First-principles data

r2SCAN+U gives PtNiBa₂O₆ (P3̄m1) an electron effective mass of 2.20 m₀.

r2SCAN gives NiPSe (Pmn21) a reflectance at 450 nm of 51 %, a reflectance at 550 nm of 49 %, a reflectance at 633 nm of 44 % and a reflectance at 650 nm of 44 %.

r2SCAN predicts that La₈Si₅Bi (I4̄) has a La 5d electron count per atom (filled states) of 2.0, a band center ε_5d − E_F of occupied La states of -2.02 eV, a La 4f electron count per atom (filled states) of 0.1, a band center ε_4f − E_F of occupied La states of -1.35 eV, a Si 3p electron count per atom (filled states) of 3.0 and a band center ε_3p − E_F of occupied Si states of -1.55 eV.

r2SCAN+rVV10 predicts that Ba₅P₂O₂ (Ima2) has a shear modulus G of 17.5 GPa, an elastic modulus of 46.3 GPa, a ν of 0.33, a crystallographic density D_x of 4.69 g/cm3, a bulk modulus under hydrostatic loading of 44.6 GPa and a universal anisotropy index (5G_V/G_R + K_V/K_R − 6) of 0.19.

r2SCAN + SOC gives Na₂IO₄H (Pmn2₁) a VB spin splitting of 18 meV, a conduction-band spin splitting Δ_c of 20 meV and a conduction-band spin-splitting constant α of 0.22 eV Å.

r2SCAN predicts that NbInBaO₅ (C2/c) (remark: elastically unstable) has a stiffness coefficient c46 of 27.4 GPa.

r2SCAN+rVV10 gives Bi₅In₃Ba₂ (Ibam) a resistivity–mean free path product along the worst axis of 295 ×10⁻¹⁶ Ω m².

r2SCAN+U+rVV10 predicts that V₃Hg₂Br₈ (C2/m) has a total spin magnetic moment with spin-orbit coupling of 7.01 μB per formula unit.

r2SCAN+rVV10 gives C₁₅H₁₂Cl₂N₂ (P1̄) an electron effective mass along a direction 10° from [111̄] of 1.7 m₀, an electron effective mass along a direction 7° from [011] of 2.5 m₀ and an effective electron mass at 17° to the a* axis of 6.2 m₀.

r2SCAN gives Pt₇ScP₂ (I4/mmm) a Sc 3d projected DOS at the Fermi level (states/eV per Sc atom) of 0.15, a Pt 5d projected DOS at the Fermi level (states/eV per Pt atom) of 0.18 and a P 3p projected DOS at the Fermi level (states/eV per P atom) of 0.23.

r2SCAN+rVV10 shifted to the HSE06 gap predicts that FeCs₄Se₄ (P4₂/nmc) has a refractive index in the long-wavelength limit of 2.57, a clamped-ion dielectric permittivity ε(∞) of 6.61, a real part of the complex refractive index at 589 nm of 2.55, an optical birefringence (λ → ∞) of 0.360, an optical birefringence at 589 nm of 0.919 and an optical absorption edge at 1 μm⁻¹ (direct transitions only) of 0.55 eV.

r2SCAN+rVV10 predicts that Rb₃P (P6₃/mmc) has a cell volume per atom of 39.4 A^3/atom.